Simulation summary

- ordered Hf2Te0.5S0.5 (P-6m2), 50% unlike-species pairs, P-6m2 ordering: PET-OMAD-S (machine-learned potential) mean atomic volume 21.0 A^3/atom
- Al4GeO10Zr (Amm2): DFT (r2SCAN) mean atomic volume 10.5 A^3/atom
- ordered Hf1.5Zr1.5N (R32), at p = 9 GPa: DFT (r2SCAN) mean atomic volume 16.8 A^3/atom
- Ta4Mo3 (I4/mmm), -2% uniaxial strain along [100]: revTPSS mean atomic volume 16.5 A^3/atom
- In3Al2P2Sb3 (R3m): rMS-RPBEl mean atomic volume 29.6 A^3/atom
- CuNi6Ru (P4/mmm): HSE12 (remark: doubtful: it relaxed to a cell whose proportions differ from the given one's by over 8%) mean atomic volume 12.1 A^3/atom
- MgCdHg2Se4 (P3m1), -3% biaxial strain in the (0001) plane: DFT (r2SCAN) mean atomic volume 27.7 A^3/atom
- C2H6Br5SeTa (Cmc21), at 2 GPa: r2SCAN+D3(BJ) mean atomic volume 17.5 A^3/atom
- HgN3 (mercury(I) azide) (P21/c): rev-vdW-DF2 mean atomic volume 16.5 A^3/atom
- Ag3Cu2Pd2 (Cm), ε_biax = +2% in the (010) plane: DFT (PBEsol) mean atomic volume 14.6 A^3/atom
- HgSeTeZn (Pmn21), +1% [100] uniaxial strain: DFT (PBEsol) mean atomic volume 28.1 A^3/atom
- NiP2W (P63/mmc): r2SCAN+rVV10 mean atomic volume 13.3 A^3/atom